Within GGA-PBEsol, the Mn_Mg defect (14-fold site) in Mg₄Au₅Cu (No. 123) (with 12.5% manganese) is found to have a density of electronic states g(E) within roughly 0.4 eV on either side of the Fermi level of 0.307 states/eV per atom, a DOS spin polarization near EF of -11.38 %, a net spin magnetisation per cell of 4.019 Bohr magnetons and a largest on-site spin moment of 3.908 Bohr magnetons. Y6Ni2Li3CuAl6 (P-6) was studied in GGA-PBEsol, where its density of electronic states g(E) within roughly 0.4 eV on either side of the Fermi level equals 0.803 states/eV per atom and its enthalpy of mixing ΔH_mix from the P-62m end members Y₃NiCu₂Al₃ and Y₃NiLi₂Al₃ equals 3.207 meV per atom. Within GGA-PBEsol, Cu₂HgSnSe₂Te₂ (No. 42) is found to have a density of electronic states g(E) within roughly 0.4 eV on either side of the Fermi level of 0.185 states/eV per atom. Within r²SCAN+D3(BJ)+SOC, a sheet of Hf2TaSSe5 (remark: doubtful) is found to have a density of electronic states g(E) within roughly 0.4 eV on either side of the Fermi level of 0.376 states/eV per atom. Hf₂CoNiSi₂ (No. 160) was studied in HSE (remark: doubtful: the run may have ended in a false, metastable or unconverged electronic or spin state), where its density of electronic states g(E) within roughly 0.4 eV on either side of the Fermi level equals 0.272 states/eV per atom, its DOS spin polarization near EF equals -85.85 % and its largest on-site spin moment equals 1.358 Bohr magnetons. Within r²SCAN+rVV10, the Vac_O⁰ defect (site 1 of 4) in Mn₃TeO₈ (No. 3) (24-site supercell) is found to have a density of electronic states g(E) within roughly 0.4 eV on either side of the Fermi level of 0.181 states/eV per atom, a DOS spin polarization near EF of 99.33 %, a net spin magnetisation per cell of 24 Bohr magnetons and a largest on-site spin moment of 3.864 Bohr magnetons. Within r²SCAN, the Te_Se defect in Y₂Ga₂Se (No. 166) (1 of 7 replaced) is found to have a density of electronic states g(E) within roughly 0.4 eV on either side of the Fermi level of 0.219 states/eV per atom. Within r²SCAN, SrCr₄Se₈ (No. 166) is found to have a density of electronic states g(E) within roughly 0.4 eV on either side of the Fermi level of 0.387 states/eV per atom, a DOS spin polarization near EF of 69.46 % and a largest on-site spin moment of 2.987 Bohr magnetons. The Snᵢ⁰ defect in Hf₂Sn₂S₅Te₃ (No. 8) (36-site supercell) was studied in r²SCAN, where its density of electronic states g(E) within roughly 0.4 eV on either side of the Fermi level equals 0.201 states/eV per atom. Within HISS, HfZrSe₃Te (No. 164) is found to have a density of electronic states g(E) within roughly 0.4 eV on either side of the Fermi level of 0.090 states/eV per atom. Ir₈Rh₄Co₄Al₁₅Ga (No. 160) was studied in r²SCAN, where its density of electronic states g(E) within roughly 0.4 eV on either side of the Fermi level equals 0.358 states/eV per atom. Within GGA-PBEsol, the Fe_Co defect in PuCo₂ (No. 227) (1 of 16 replaced) (remark: doubtful) is found to have a density of electronic states g(E) within roughly 0.4 eV on either side of the Fermi level of 2.234 states/eV per atom, a DOS spin polarization near EF of 72.41 %, a net spin magnetisation per cell of 24.87 Bohr magnetons and a largest on-site spin moment of 4.488 Bohr magnetons. Within DFT-LDA, Cl substituting for S (site 1 of 3) in Ti3InS6 (P-3m1) (1 in 24) is found to have a density of electronic states g(E) within roughly 0.4 eV on either side of the Fermi level of 0.451 states/eV per atom. The Nᵢ⁰ defect in Sc₄As₂SeS (No. 10) (32-site supercell) was studied in GGA-PBEsol, where its density of electronic states g(E) within roughly 0.4 eV on either side of the Fermi level equals 0.362 states/eV per atom. Within HSE, LuNi4Cd (F-43m) is found to have a density of electronic states g(E) within roughly 0.4 eV on either side of the Fermi level of 0.454 states/eV per atom. The W_Pd defect (next to 5 Pd and 5 Ti) in Ti₃Pd₅ (No. 123) (1 of 20 replaced) was studied in r²SCAN+D3(BJ), where its density of electronic states g(E) within roughly 0.4 eV on either side of the Fermi level equals 0.784 states/eV per atom. Within HSE, In6AsSb5 (P-1) is found to have a density of electronic states g(E) within roughly 0.4 eV on either side of the Fermi level of 0.469 states/eV per atom. In₃AsSb₂ (No. 1) was studied in mBEEF, where its density of electronic states g(E) within roughly 0.4 eV on either side of the Fermi level equals 0.400 states/eV per atom. Within WC, HfGaAl₂ (No. 139) is found to have a density of electronic states g(E) within roughly 0.4 eV on either side of the Fermi level of 0.309 states/eV per atom. Mg₂LaSi₂ (No. 139) was studied in HSE03, where its density of electronic states g(E) within roughly 0.4 eV on either side of the Fermi level equals 0.381 states/eV per atom. Within GGA-PBEsol, Ta8W (I4/mmm) is found to have a density of electronic states g(E) within roughly 0.4 eV on either side of the Fermi level of 1.181 states/eV per atom. Within OFR2, Nb₄Mo₃Rh (No. 47) is found to have a density of electronic states g(E) within roughly 0.4 eV on either side of the Fermi level of 0.679 states/eV per atom. Within HSE, the Oᵢ⁰ defect in W₂Ru₅Co (No. 38) (32-site supercell) is found to have a density of electronic states g(E) within roughly 0.4 eV on either side of the Fermi level of 0.566 states/eV per atom. The Zn_Cu⁰ defect in MgScCuZn (No. 216) (32-site supercell) was studied in vdW-DF2, where its density of electronic states g(E) within roughly 0.4 eV on either side of the Fermi level equals 0.491 states/eV per atom.